Formula	Symmetry	System	Theory	Frequency at 50% cumulative lattice thermal conductivity [cm^-1]	Frequency at 90% cumulative lattice thermal conductivity [cm^-1]
AcBrClF	R3m	at 300 K	r2SCAN+rVV10	35	87
delta-SrSiO3	-	at 600 K	r²SCAN	46	181
Ba2HoRuO6	Fm-3m	at 600 K	r²SCAN	78	201
CaNbSi2O7	C2	at 600 K	r²SCAN	92	463
Li3BP2O8	P-1	at 600 K	r²SCAN	71	632
barium nickel neptunium oxide (BaNiNpO6)	C2	at 600 K	r2SCAN+U	49	257
CaP2N4	Cc	at 300 K	r²SCAN	91	412
yttrium cobalt chromium oxide (Y4CoCr3O12)	P-1	at 600 K	r2SCAN+U	81	243
K3AuSe2	R-3c	at 300 K	r2SCAN+rVV10	24	66
strontium copper iron oxide (Sr3CuFe2O8)	Pmm2	at 300 K	r2SCAN+U	182	417
barium chromium niobium oxide (Ba3CrNb2O9)	P-3m1	at 600 K	r2SCAN+U	65	292
8H hexagonal BaMnO3	-	at 300 K	r2SCAN+U	62	321
cobalt manganese selenide (Co3MnSe4)	P-43m	at 300 K	r²SCAN	38	107
K2Ni(CO3)2·4H2O	P2_1/c	at 300 K	r2SCAN+U+rVV10	41	149
Ge3Te2Se	P3m1	at 300 K	r2SCAN+rVV10	51	116
nickel iron tantalum oxide (NiFeTa4O12)	Cmmm	at 300 K	r2SCAN+U	74	249
Sr3Cr(BO3)3	R-3	at 300 K	r2SCAN+U	60	152
CuSc2B4O10	P21/c	at 300 K	r²SCAN	84	327
Hg2ZnTe3	Cc	at 300 K	r2SCAN+rVV10	15	67
W3MoTe2Se6	P-6m2	at 600 K	r2SCAN+rVV10	67	110
BaSbF5	Pbcm	at 300 K	r²SCAN	31	286
Gd3CuGeS7	P63	at 600 K	r²SCAN	36	79
scheelite-type SmVO4	-	at 600 K	r²SCAN	67	271
magnesium zinc oxide (Mg2ZnO3)	Cmc2_1	at 300 K	r²SCAN	80	228